| Crystal | Functional | Remark | Defect segregation energy, E_seg, from the CuAl2 bulk to the boundary (negative for attraction) [eV] |
|---|---|---|---|
| diffusion of the pair of substitutional Sn and a vacancy on Cu sites along the (112)[1-10] symmetric tilt grain boundary in θ-CuAl2 | r2SCAN | not checked against measurements; the defect's lowest form includes an antisite, and might come apart | -0.74 |